{"formula": "HfO2", "sg": "Pca21", "case": "Al on Hf's site, net spin 1 μB at charge 0 and 0 μB at charge -1", "xc": "DD-r2SCAN", "remark": "the same atoms are lower as another defect; such values missed their lab check", "0 K emission peak width (FWHM) for capture of a CBM electron by the 0 charge state [eV]": 0.57}